Calculated properties

Ca2VO3 in Immm; r2SCAN; D_calc 3.87 g/cm3; E_hull (compound itself excluded from the hull) 72 meV per atom; cohesive energy per atom 5.73 eV/atom
Ta6Nb5 in C2/m; r2SCAN+rVV10; ratio of the second-largest to the largest principal plasma energy 0.96; solar absorptance αs (flat surface) 31 %; daylight transmittance at a film thickness of 10 nm 33 %; plasmonic quality factor −ε1/ε2 at 633 nm 0.33; reflectivity at 633 nm 51 %; reflectivity difference ΔR between polarisations at λ = 633 nm 3 points
V2GaN in P63/mmc; PBEsol with the coupling to phonons; electronic specific heat coefficient γ 9.74 mJ/(mol K²)
monoclinic lithium carbonate; Boltzmann equation in r2SCAN; ratio of coherence conductivity κc to total lattice thermal conductivity κL at room temperature (BTE with the r2SCAN functional) 6.36 %; κL anisotropy (max/min) at room temperature from the r²SCAN phonon BTE 2.17; lowest directional κL at room temperature (r2SCAN, phonon BTE) 4.30 W/(m K); average relative linewidth ⟨Γ/ω⟩ at room temperature from the r2SCAN phonon Boltzmann equation 3.51 %; isotropic average of the lattice thermal conductivity at room temperature at the r2SCAN level 6.85 W/(m K); vs lab value: thermal conductivity 1.463 W/(m K) (solid)
La3IrSn in Pnma, (0 1 0) face; r2SCAN; surface energy σ 0.8 J m⁻²
ZnGaAsS in R3m, (11-20) face; r2SCAN; surface energy σ 0.6 J m⁻²
SrZn2O3 in Immm; r2SCANh; calculated direct band gap 3.44 eV; D_calc 6.03 g/cm3; E_hull (compound itself excluded from the hull) 32 meV per atom
BaSn2S5 in Pccn; r2SCAN; D_calc 4.27 g/cm3; E_hull (compound itself excluded from the hull) -1 meV per atom; cohesive energy per atom 3.93 eV/atom; vs lab value: BaSn2S5 (orthorhombic): density 4.407 g/cm³ (single crystal, X-ray diffraction)